Calculated properties

[r2SCAN] NiSi [Pnma, No. 62], freestanding 3 nm thick membrane with (010) surface orientation, made, slab of 18 atomic layers, ordered N adlayer (3.5 atoms/nm²) on the top surface: N height above the topmost atom of the film = 0.41 angstrom, closest contact distance from adsorbed nitrogen to any silicon atom = 1.73 angstrom, closest contact distance from adsorbed nitrogen to any nickel atom = 2.06 angstrom